ordered Ga0.5Al0.5Sb [P-4m2, No. 115], Ar in an interstitial position (Ar(i)), ordered alloy by r2SCAN+rVV10 with HSE06 band edges (remark: a lower state may be missing) -> sole stable charge state 0.00 e